AgGe2Te4 [P-42m] by r²SCAN+rVV10 → L* (CIELAB colour) 64, color coordinate a* 2, b* 3, C* (CIELAB color) 4
Ga3In4ZnBa2 [P-4m2] by r2SCAN → L* (CIELAB colour) 82, color coordinate a* 0.00, b* -3, C* (CIELAB color) 3
Dy4Sb3 [I-43d] by r²SCAN+rVV10 → L* (CIELAB colour) 66, color coordinate a* 5, b* -3, C* (CIELAB color) 6
V4GeC2 [Cmcm] by r2SCAN → L* (CIELAB colour) 77, color coordinate a* 1, b* 5, C* (CIELAB color) 6
Y3Rh2Ga9 [Immm] by r2SCAN → L* (CIELAB colour) 80, color coordinate a* 2, b* 2, C* (CIELAB color) 3
Zn2Au6Cu [C2/m] by r2SCAN → L* (CIELAB colour) 88, color coordinate a* 7, b* 19, C* (CIELAB color) 20
CuAgAs2Se4 [Fmm2] by r²SCAN+rVV10 → L* (CIELAB colour) 80, color coordinate a* 2, b* 8, C* (CIELAB color) 8
Ti3NbRh2 [P4/mmm] by r2SCAN → L* (CIELAB colour) 78, color coordinate a* 1, b* 3, C* (CIELAB color) 3
AlIr2TaY [I-4m2] by r2SCAN → L* (CIELAB colour) 73, color coordinate a* -1, b* 1, C* (CIELAB color) 1
SnInZn2Ir4 [P4/mmm] by r2SCAN → L* (CIELAB colour) 76, color coordinate a* -3, b* 4, C* (CIELAB color) 5
Zn2Pd6P [P-62m] by r2SCAN → L* (CIELAB colour) 77, color coordinate a* 1, b* 3, C* (CIELAB color) 3
Sn2AuMg8 [Immm] by r2SCAN → L* (CIELAB colour) 89, color coordinate a* -1, b* -1, C* (CIELAB color) 2
Al9LaSr2 [R-3m] by r2SCAN → L* (CIELAB colour) 84, color coordinate a* 1, b* 2, C* (CIELAB color) 2
Ga3Pd4La2Ca [P-4m2] by r2SCAN → L* (CIELAB colour) 75, color coordinate a* -3, b* 8, C* (CIELAB color) 9
Al2Ag2Ca [P4/nmm] by r2SCAN → L* (CIELAB colour) 88, color coordinate a* -5, b* 9, C* (CIELAB color) 10
Au3Cu12Pd [P4/mmm] by r2SCAN → L* (CIELAB colour) 85, color coordinate a* 1, b* 8, C* (CIELAB color) 8
Y6Ge2TeSe3 [C2/m] by r²SCAN+rVV10 → L* (CIELAB colour) 63, color coordinate a* 2, b* 0.00, C* (CIELAB color) 2
Au2La3 [P4/mbm] by r2SCAN → L* (CIELAB colour) 85, color coordinate a* -2, b* 5, C* (CIELAB color) 5
Ga3Mo [C2/m] by r2SCAN → L* (CIELAB colour) 77, color coordinate a* 0.00, b* -1, C* (CIELAB color) 1
Y2MgFeC [P4/mmm] by r2SCAN → L* (CIELAB colour) 77, color coordinate a* -2, b* 1, C* (CIELAB color) 2
FeRuAl2 [P4/mmm] by r2SCAN → L* (CIELAB colour) 80, color coordinate a* 2, b* 8, C* (CIELAB color) 8
PdNi4Ta [F-43m] by r2SCAN → L* (CIELAB colour) 81, color coordinate a* 6, b* 3, C* (CIELAB color) 6
Zn2Ni3La2 [C2/m] by r2SCAN → L* (CIELAB colour) 79, color coordinate a* 1, b* -1, C* (CIELAB color) 1
RhNi4Y [Cmmm] by r2SCAN → L* (CIELAB colour) 83, color coordinate a* 0.00, b* 2, C* (CIELAB color) 2
SnTiY [P4/nmm] by r2SCAN → L* (CIELAB colour) 76, color coordinate a* -5, b* 3, C* (CIELAB color) 6
Er2Pd2In [P4/mbm] by r2SCAN → L* (CIELAB colour) 76, color coordinate a* 3, b* 1, C* (CIELAB color) 3
rhombohedral Ni3Se2 by r2SCAN → L* (CIELAB colour) 82, color coordinate a* -1, b* 7, C* (CIELAB color) 7
Co2TaGa [Fm-3m] by r2SCAN → L* (CIELAB colour) 77, color coordinate a* -4, b* 0.00, C* (CIELAB color) 4
In5CoZr [P4/mmm] by r2SCAN → L* (CIELAB colour) 79, color coordinate a* -3, b* -2, C* (CIELAB color) 4
Al9TiSc2 [P4/mmm] by r2SCAN → L* (CIELAB colour) 80, color coordinate a* -1, b* 1, C* (CIELAB color) 2
Ga2Pd2MgY [P-3m1] by r2SCAN → L* (CIELAB colour) 84, color coordinate a* 4, b* 27, C* (CIELAB color) 28
CaLa2N [R3m] by r²SCAN+rVV10 → L* (CIELAB colour) 71, color coordinate a* 3, b* 14, C* (CIELAB color) 15